rubidium potassium neptunium oxide (Rb$_2$KNpO$_4$) [C2/m, #12]
functional: r2SCAN
shortest Np–O bond length: 1.99 Å
shortest K–O bond length: 2.69 Å
shortest Rb–O bond length: 2.77 Å

NdP5 [P21/m]
functional: r2SCAN
shortest P–P distance: 2.16 Å
shortest Nd–P bond length: 3.04 Å

TiNbMoZn intermetallic [P4mm, #99]
functional: r2SCAN
shortest Nb–Mo bond length: 2.73 Å
shortest Ti–Mo bond length: 2.74 Å
shortest Ti–Zn bond length: 2.74 Å

barium lanthanum telluride (Ba$_2$La$_3$Te$_6$) [C2/m, #12]
functional: r2SCAN+rVV10
shortest La–Te bond length: 3.24 Å
shortest Ba–Te bond length: 3.45 Å

dysprosium platinum arsenide (DyPtAs) [P6$_3$/mmc, #194]
functional: r2SCAN
shortest Pt–As bond length: 2.48 Å
shortest Dy–Pt bond length: 3.02 Å
shortest Dy–As bond length: 3.04 Å

LiFe(SeO3)2 [I-42d]
functional: r2SCAN+U
shortest Se–O bond length: 1.69 Å
shortest Fe–O bond length: 1.99 Å
shortest Li–O bond length: 1.99 Å

lead scandium tantalum oxide (Pb$_4$ScTa$_3$O$_{13}$) [R3m, #160]
functional: r2SCAN
shortest Ta–O bond length: 1.89 Å
shortest Sc–O bond length: 2.10 Å
shortest Pb–O bond length: 2.25 Å

η-Zr$_4$Cu$_2$O
functional: r2SCAN
shortest Zr–O bond length: 2.28 Å
shortest Zr–Cu bond length: 2.66 Å

cesium nickel plutonium sulfide (Cs$_2$Ni$_2$PuS$_4$) [C2/m, #12]
functional: r2SCAN
shortest Ni–S bond length: 2.28 Å
shortest Pu–S bond length: 2.76 Å
shortest Cs–S bond length: 3.46 Å

Ca$_2$Pd$_3$ZnGa$_4$ intermetallic [P$\bar{4}$m2, #115]
functional: r2SCAN
shortest Pd–Ga bond length: 2.48 Å
shortest Zn–Ga bond length: 2.53 Å
shortest Ca–Ga bond length: 3.26 Å

ordered ScTe$_{0.75}$Se$_{0.25}$ [Cmmm, #65]
functional: r2SCAN
shortest Sc–Se bond length: 2.67 Å
shortest Sc–Te bond length: 2.90 Å

ZnInAl intermetallic [Pm, #6]
functional: r2SCAN
shortest Zn–Al bond length: 2.51 Å
shortest In–Al bond length: 2.88 Å

TmYO$_2$(CN$_2$) [P3m1, #156]
functional: r2SCAN
shortest C–N bond length: 1.22 Å
shortest Tm–O bond length: 2.19 Å
shortest Y–O bond length: 2.21 Å

yttrium silicide (Y$_3$Si) [Pnma, #62]
functional: r2SCAN
shortest Y–Si bond length: 2.92 Å

PtInSn intermetallic [F$\bar{4}$3m, #216]
functional: r2SCAN
shortest Pt–In bond length: 2.78 Å
shortest Pt–Sn bond length: 2.78 Å

Sr2CaPbSe4 [P2/m]
functional: r2SCAN+rVV10
shortest Ca–Se bond length: 3.01 Å
shortest Pb–Se bond length: 3.07 Å
shortest Sr–Se bond length: 3.07 Å

zirconium niobium nitride (Zr$_3$NbN$_4$) [R$\bar{3}$m, #166]
functional: r2SCAN
shortest Nb–N bond length: 2.24 Å
shortest Zr–N bond length: 2.26 Å

cerium disulfide (CeS$_2$) [Pnma, #62]
functional: r2SCAN
shortest S–S distance: 2.10 Å
shortest Ce–S bond length: 2.88 Å

La$_3$CuGa$_2$ intermetallic [Pnma, #62]
functional: r2SCAN
shortest Cu–Ga bond length: 2.67 Å
shortest La–Cu bond length: 3.06 Å

strontium manganese niobium oxide (Sr$_3$MnNb$_2$O$_9$) [P$\bar{3}$m1, #164]
functional: r2SCAN+U
shortest Nb–O bond length: 1.91 Å
shortest Mn–O bond length: 2.11 Å
shortest Sr–O bond length: 2.83 Å

silver bismuth chloride (Ag$_2$BiCl$_6$) [P4$_2$/mnm, #136]
functional: r2SCAN+rVV10
shortest Ag–Cl bond length: 2.62 Å
shortest Bi–Cl bond length: 2.69 Å

ordered Ba$_{0.5}$Ca$_{0.5}$As [P$\bar{6}$2m, #189]
functional: r2SCAN+rVV10
shortest As–As distance: 2.46 Å
shortest Ca–As bond length: 3.08 Å
shortest Ba–As bond length: 3.24 Å

C$_9$H$_8$OS [P2$_1$2$_1$2$_1$, #19]
functional: r2SCAN+rVV10
shortest C–H bond length: 1.07 Å
shortest C–C distance: 1.21 Å
shortest O–S bond length: 1.50 Å

SrLaAg10 [Pmmm]
functional: r2SCAN
shortest Ag–Ag distance: 2.80 Å
shortest La–Ag bond length: 3.25 Å
shortest Sr–Ag bond length: 3.28 Å

scandium nickel germanide (ScNi$_9$Ge$_2$) [P4/mmm, #123]
functional: r2SCAN
shortest Ni–Ge bond length: 2.46 Å
shortest Ni–Ni distance: 2.48 Å
shortest Sc–Ni bond length: 2.54 Å

Nb$_2$RuPd$_6$ intermetallic [C2/m, #12]
functional: r2SCAN
shortest Nb–Ru bond length: 2.65 Å
shortest Nb–Pd bond length: 2.66 Å
shortest Pd–Pd distance: 2.70 Å

K2TiHF7 [P21/m]
functional: r2SCAN
shortest H–F bond length: 0.96 Å
shortest Ti–F bond length: 1.86 Å
shortest K–F bond length: 2.67 Å

magnesium technetium oxide (Mg$_2$TcO$_4$) [Imm2, #44]
functional: r2SCAN
shortest Mg–O bond length: 1.92 Å
shortest Tc–O bond length: 1.99 Å

C$_{14}$H$_8$O$_2$N$_2$Br$_2$ [P$\bar{1}$, #2]
functional: r2SCAN+rVV10
shortest H–N bond length: 1.01 Å
shortest C–H bond length: 1.08 Å
shortest C–O bond length: 1.24 Å
shortest C–N bond length: 1.33 Å
shortest C–C distance: 1.37 Å
shortest C–Br bond length: 1.90 Å

IrPd3Al4 [P4/mmm]
functional: r2SCAN
shortest Ir–Al bond length: 2.61 Å
shortest Pd–Al bond length: 2.63 Å

MoIr$_5$Al$_4$ intermetallic [P4/mmm, #123]
functional: r2SCAN
shortest Ir–Al bond length: 2.56 Å
shortest Mo–Ir bond length: 2.78 Å

Ca2AgAuSb2 [Pm]
functional: r2SCAN+rVV10
shortest Au–Sb bond length: 2.90 Å
shortest Ca–Au bond length: 2.90 Å
shortest Ag–Sb bond length: 2.91 Å
shortest Ca–Ag bond length: 2.92 Å